1. Ba3LaPd3Si20 in Pm-3n: r2SCAN magnetic moment 0.00 μB/atom
2. LaB₁₂ (lanthanum dodecaboride) in Fm3̄m, No. 225: r2SCAN compression modulus 157 GPa